| formula | space group | functional | r2SCAN gap without SOC [eV] | lab value |
|---|---|---|---|---|
| triclinic HO₇RbSe₂Zn₂ | P1̄ | r2SCAN meta-GGA | 4.73 | - |
| tetragonal Al₂BaTe₄ | P4/nbm | r2SCAN meta-GGA | 1.97 | - |
| rhombohedral BiCuS₂ | R3̄m | r2SCAN meta-GGA | 1.10 | BiCuS2 (Pnma): band gap = 1.65 eV |
| CaIn2Se4 | Cmcm | r2SCAN meta-GGA | 0.54 | - |
| Ta2RhIrGe2 | Pm | r2SCAN meta-GGA | 1.19 | - |
| Li2BaMg(PO4)2 | P-3 | r2SCAN meta-GGA | 6.81 | - |
| orthorhombic As₂Ba₅OSe | Cmc2₁ | r2SCAN meta-GGA | 0.85 | - |
| orthorhombic CsRbS₂ | Pnma | r2SCAN meta-GGA | 1.97 | - |
| orthorhombic CeO₄Sr₂ | Pbam | r2SCAN meta-GGA | 2.54 | - |
| Na2BaGeTe4 | I-42m | r2SCAN meta-GGA | 0.35 | - |
| rhombohedral Ag₆ClFSe₂ | R3 | r2SCAN meta-GGA | 0.62 | - |
| hexagonal LiSbZn | - | r2SCAN meta-GGA | 0.81 | - |
| rhombohedral Ac₃K₃S₈Zr | R3̄m | r2SCAN meta-GGA | 2.56 | - |
| low gallium albite (GaNaO₈Si₃) | - | r2SCAN meta-GGA | 5.28 | - |
| orthorhombic CGa₄O₄ | Cmc2₁ | r2SCAN meta-GGA | 3.25 | - |
| KNaCaSn | F-43m | r2SCAN meta-GGA | 1.03 | - |
| Ag2Mg(CO3)2 | C2/m | r2SCAN meta-GGA | 1.76 | - |
| cubic Bi₃F₁₀Tl | Fm3̄m | r2SCAN meta-GGA | 4.98 | - |
| Na3TcN3 | P21/c | r2SCAN meta-GGA | 1.50 | - |
| orthorhombic F₅GaGe | Immm | r2SCAN meta-GGA | 3.63 | - |
| CsNaLiAs | P21/m | r2SCAN meta-GGA | 0.92 | - |
| monoclinic S₃SrTe | P2₁/m | r2SCAN meta-GGA | 0.63 | - |
| trigonal AgSe₂Y | P3m1 | r2SCAN meta-GGA | 2.09 | - |
| Ba5Ga6H2 | P-3c1 | r2SCAN meta-GGA | 0.62 | - |
| triclinic CaHgO₇P₂ | P1̄ | r2SCAN meta-GGA | 2.82 | - |
| Rb3NaMg2Br8 | P-3m1 | r2SCAN meta-GGA | 4.84 | - |
| triclinic BrMoSe₄ | P1̄ | r2SCAN meta-GGA | 1.32 | - |
| trigonal BaCd₂FeH₈ | P3̄m1 | r2SCAN meta-GGA | 1.75 | - |
| orthorhombic AgLiTe₂Tl₂ | Ibam | r2SCAN meta-GGA | 0.96 | - |
| Mg(HSO4)2·H2O | P21/c | r2SCAN meta-GGA | 6.81 | - |
| tetragonal As₅ISr₈ | I4̄ | r2SCAN meta-GGA | 1.93 | - |
| triclinic GaSe₂ | P1̄ | r2SCAN meta-GGA | 1.07 | - |